Simulation summary

## Ni2Zn3Sn2 (P63/mmc)
r²SCAN results
lattice constant a: 4.148 Å
c: 15.02 Å

## Mg3N2 (P63/mmc)
r²SCAN results
lattice constant a: 3.458 Å
c: 12.08 Å

## 4Hb-tantalum diselenide, O_{Se} center (site 2 of 2), substituted fraction x = 1/24
r2SCAN+D3(BJ) results
lattice constant a: 3.443 Å
c: 25.25 Å
average nearest-neighbor distance at the 3-coordinate dopant site: 2.097 Å
change in average atomic volume: -1.240 %

## Ba2Bi2O7 (Imma), Cs_{Ba} center (site 2 of 2), substituted fraction x = 1/8
r²SCAN results
lattice constant a: 8.003 Å
unit-cell parameter b: 11.12 Å
c: 8.215 Å
average nearest-neighbor distance at the 8-coordinate dopant site: 3.015 Å
change in average atomic volume: 1.099 %

## Sc3CoAl3Sn2 (P31m)
r²SCAN results
lattice constant a: 6.959 Å
c: 4.065 Å

## Ti3Pt (Pm-3n), Y substituting for Pt, 25% Y
r²SCAN results
lattice constant a: 5.130 Å
average nearest-neighbor distance at the 12-coordinate dopant site: 3.002 Å
change in average atomic volume: 6.407 %

## NaSe (sodium diselenide) (P63/mmc), As_{Se} center, substituted fraction x = 1/16
r²SCAN results
lattice constant a: 4.660 Å
c: 10.78 Å
average distance from the dopant site to its nearest neighbor: 2.415 Å
change in average atomic volume: 0.224 %

## scheelite-type lutetium orthovanadate (I41/a), Se_{O} center, 3.12% Se-doped
HSE results
lattice constant a: 5.004 Å
c: 11.38 Å
average distance from the dopant site to its nearest neighbor: 2.219 Å
change in average atomic volume: 4.253 %

## YScNb2O8 (C2)
r²SCAN results
lattice constant a: 6.947 Å
unit-cell parameter b: 10.77 Å
c: 5.026 Å

## Ti2Nb2CN3 (C2/m)
r²SCAN results
lattice constant a: 10.18 Å
unit-cell parameter b: 3.071 Å
c: 5.367 Å
lattice parameter β (conventional cell): 99.91 degrees

## ScGa2AlN4 (Cmmm), Ge substituting for Ga, 1 in 8
r²SCAN results
lattice constant a: 6.024 Å
unit-cell parameter b: 8.536 Å
c: 3.019 Å
average nearest-neighbor distance at the 6-coordinate dopant site: 2.108 Å
change in average atomic volume: 0.976 %

## KRhO2 (R-3m)
r²SCAN results
lattice constant a: 3.200 Å
c: 17.09 Å

## MgZrTiO5 (Cmc21)
r²SCAN results
lattice constant a: 3.817 Å
unit-cell parameter b: 10.04 Å
c: 10.33 Å

## AlB2-type magnesium diboride (P6/mmm), Na_{Mg} center, substituted fraction x = 1/8
r²SCAN results
lattice constant a: 3.071 Å
c: 3.566 Å
average nearest-neighbor distance at the 12-coordinate dopant site: 2.547 Å
change in average atomic volume: 1.805 %

## BaCo2F6 (P-31m), Fe_{Co} center, substituted fraction x = 1/6
r²SCAN results
remark: doubtful
lattice constant a: 5.399 Å
c: 5.585 Å
average nearest-neighbor distance at the 6-coordinate dopant site: 2.051 Å

## CaBi2S4 (R-3m)
HSE06+D3 results
lattice constant a: 4.014 Å
c: 38.35 Å
crystallographic density D_x: 5.459 g/cm^3
mean nearest-neighbor separation: 2.759 Å
average layer-to-layer distance: 12.78 Å